First-principles data

DFT (r2SCAN) gives an N atom (bonded to 4 Ti at 1.98 to 2.09 Å; 2.2 Å from the defect's centre; in the electrode's outer plane) at a Ti vacancy (in the electrode's outer plane) in a stack of TiN(001)/a-HfO2/TiN(001) MIM structure (remark: one small model of the interface; the stack has a lower, rebuilt form) a ground-state Bader charge of N of -1.54 e.

r2SCAN on r2SCAN+rVV10 geometries gives a surface N atom (bonded to 2 Ta, and to Si of the adsorbate; 0.9 Å above the adsorbate-free surface's top heavy atom) beside reacted SiH3 (split into SiH (on N and Ta) and 2 × H (on Ta)) on structurally distorted (100)-oriented cubic TaN with a bare surface (adsorbate coverage of 0.65 per nm²) (remark: the thin slab distorts; the surface is metastable, as it has a lower form; other products may be lower) a ground-state Bader charge of N of -1.72 e and an atoms-in-molecules (AIM) charge on N with the core vacancy present and its charge counted of -1.44 e.

DFT (r2SCAN) gives N on O's site next to Zr on Sc's site in cubic Sc2O3 (space group Ia-3) (charge 0, on the Sc site with 6 O at 2.08 to 2.16 Å, atom: N with 1 Zr at 2.02 Å and 3 Sc at 2.08 to 2.16 Å, part of the defect) a ground-state Bader charge of N of -1.71 e.

DFT (r2SCAN) gives a substitutional germanium impurity at the aluminum site complexed with a substitutional germanium impurity at the aluminum site in AlN (charge 0, atom: N with 1 Ge at 1.81 Å and 3 Al at 1.85 to 2.00 Å, 1.8 Å from the defect) a ground-state Bader charge of N of -2.11 e and a N Bader charge variation ΔQ with respect to the perfect lattice of 0.30 e.

DFT (r2SCAN) gives a substitutional aluminum impurity at the boron site complexed with a substitutional silicon impurity at the boron site in h-BN (space group No. 194) (at the experimental lattice parameters, charge state +1) a Bader charge of one N atom 0.9 Å from the defect center of -2.28 e, a Bader charge of one N atom 2.0 Å from the defect center of -2.26 e, a Bader charge of one N atom 2.1 Å from the defect center of -2.25 e, a Bader charge of one B atom 2.3 Å from the defect center of 2.23 e, a mean Bader charge on 2 N atoms at 2.8 Å from the defect centre of -2.25 e and a Bader charge of one N atom 3.0 Å from the defect center of -2.28 e.

DFT (r2SCAN) predicts that a substitutional boron impurity at the gallium site complexed with a substitutional calcium impurity at the gallium site in GaN (charge -1, atom: N with 1 B at 1.46 Å, 2 Ga at 1.94 Å and 1 Ca at 2.28 Å, 1.5 Å from the defect) has a ground-state Bader charge of N of -1.90 e and a N Bader charge variation ΔQ with respect to the perfect lattice of -0.29 e.